Q: What does PBEsol on HSE06 geometries give for the Sc_Si–V_C complex in 4H-SiC (4H polytype, charge 0, spin 1/2, on the hexagonal site of C and the quasi-cubic site of Si, about Cs symmetry, nucleus: Si with 4 C at 1.88 to 1.89 Å, 3.01 Å from the atom with the most spin, mean of 2 alike) (remark: the isotropic part lacks core polarization)?
A: The isotropic hyperfine constant a(²⁹Si) is -15.6 MHz and the silicon-29 dipolar hyperfine coupling constant (A∥ − A_iso)/2 is -1.69 MHz.

Q: What does DD-PBE0 on HSE06 geometries give for Te on Si's site next to interstitial O in diamond cubic Si (Fd-3m) (charge +1, spin 1/2, about Cs symmetry, nucleus: Si with 4 Si at 2.35 to 2.36 Å, 5.75 Å from the atom with the most spin, mean of 2 alike, the higher in isotropic coupling's size of 2 such) (remark: probably depends on the cell's size; the isotropic part lacks core polarization)?
A: The isotropic hyperfine constant a(²⁹Si) is -21.9 MHz and the silicon-29 dipolar hyperfine coupling constant (A∥ − A_iso)/2 is -0.37 MHz.

Task: estimate the PBEsol on HSE06 geometries result for the Hf_Si–V_N complex in beta-Si3N4 (charge 0, spin 1/2, on the N site with 3 Si at a mean 1.73 Å, about Cs symmetry, nucleus: Si with 3 N at 1.72 to 1.79 Å, 2.66 Å from the atom with the most spin) (remark: the isotropic part lacks core polarization).
Answer: isotropic hyperfine constant a(²⁹Si) -291 MHz and silicon-29 dipolar hyperfine coupling constant (A∥ − A_iso)/2 -22.4 MHz